formula, space group, system, functional, remark, result, expt.
Al₃RuNb₈C₄, Imm2, "neutral C monovacancy (V(C)) (site 2 of 2), 32 atoms/cell", HSE, -, "near-Fermi-level density of states (DOS, window half-width ≈ 0.4 eV) 0.376 states/eV per atom", -
Ni₅Sb₂, P1̄, "substitutional Sn impurity at the Sb site (Sn(Sb)) (10-fold site), sublattice concentration 1/8", HSE, -, "near-Fermi-level density of states (DOS, window half-width ≈ 0.4 eV) 0.441 states/eV per atom", -
TaLiO₂, P6₃/mmc, -, GGA-PBEsol, -, atomic volume 9.4 Å³/atom, -
Zn₃Zr₂, Cmcm, -, r²SCAN, -, lattice parameter a 3.286 Å; cell length b 25.70 Å; c lattice constant 4.211 Å; density ρ 7.072 g/cm³; average nearest-neighbor distance 2.638 Å; minimum nearest-neighbour distance 2.431 Å, -
MoW₄Nb, C2/m, "substitutional Zr impurity at the W site (Zr(W)) (next to 2 Mo, 1 Nb and 5 W), sublattice concentration 1/24", HSE, doubtful, "near-Fermi-level density of states (DOS, window half-width ≈ 0.4 eV) 0.366 states/eV per atom", -
MoNb₅Si₂, P4̄m2, -, EV93, -, calculated energy gap 0.00 eV, -
Ge₃Si₂C, I4̄m2, "(100)-oriented surface, 3.7 Å thick hydrogen-passivated film", GGA-PBEsol, -, conduction band minimum below the vacuum level 3.50 eV, -
PdCo3SiGe3, Cm, "(010) surface, 7.1 Å film", HSE, -, "near-Fermi-level density of states (DOS, window half-width ≈ 0.2 eV) 0.325 states/eV per atom", -
SnScGe₂, Cmcm, -, GGA-PBEsol, -, atomic volume 19.9 Å³/atom, -
AuSb₂S₂, P2₁/m, "ultrathin sheet, 1-layer", HSE, doubtful, E_vac − EF 5.55 eV, -
Ca3ZnMnO6, R-3c, "Mg substituting for Zn, 1 in 4", r²SCAN+rVV10, not the ground state, M_tot per cell 12 μB; max. atomic spin moment ms 2.607 μB, -
Ni₃RuV₃Si₅, R3m, "substitutional Ta impurity at the vanadium site (Ta(V)) (site 2 of 3), sublattice concentration 1/9", r²SCAN, -, "near-Fermi-level density of states (DOS, window half-width ≈ 0.4 eV) 0.449 states/eV per atom; spin polarization around the Fermi energy 5.50 %; M_tot per cell 6.28 μB; max. atomic spin moment ms 1.005 μB", -
ScLuO₂, R3̄m, "(112̄0)-oriented surface, film 5.2 angstroms in thickness", r²SCAN+rVV10, -, E_vac − EF 2.93 eV, -
Mo₅W₄, I4/mmm, -, r²SCAN, -, calculated energy gap 0.00 eV, -
In₃Se₄, R3̄m, -, r²SCAN+rVV10, -, lattice parameter a 4.003 Å; c lattice constant 38.10 Å, "a = 3.964, c = 39.59 Å (layered rhombohedral)"
ordered AlAs₀.₅Sb₀.₅, Cm, -, OFR2, -, "near-Fermi-level density of states (DOS, window half-width ≈ 0.4 eV) 0.310 states/eV per atom", -
Au2ZnGa2, P63/mmc, "Cd substituting for Au, 1 in 12", rMS-RPBEl, -, "near-Fermi-level density of states (DOS, window half-width ≈ 0.4 eV) 0.342 states/eV per atom", -
Ga₃CuAs₂Te₂, P4̄m2, -, GGA-PBEsol, -, calculated energy gap 0.00 eV, -
Ni₂CaSiAs, I4mm, "substitutional Ga impurity at the As site (Ga(As)), sublattice concentration 1/5", HSE, -, "near-Fermi-level density of states (DOS, window half-width ≈ 0.4 eV) 0.382 states/eV per atom", -
AlAuTi, Cmcm, -, r²SCAN, -, atomic volume 16.2 Å³/atom, -
HfSi2C3, Imm2, -, DFT-LDA, -, average electron effective mass 0.32 m_0, -
Th2Zn17-type Fe₁₇Y₂, -, -, r²SCAN, -, lattice parameter a 8.557 Å; c lattice constant 12.34 Å, "a = 8.48, c = 12.45 Å ((R) rhombohedral)"
Fe₃Pt₂Si₂, C2/m, -, GGA-PBEsol, -, bulk modulus B 207 GPa, -
Ga₅YLa₄, P4/mmm, -, PET-MAD-S 1.6 (machine-learned potential), doubtful: it relaxed to a cell whose proportions differ from the given one's by over 8%; without LO-TO splitting, top zone-centre optical mode 149 cm^-1, -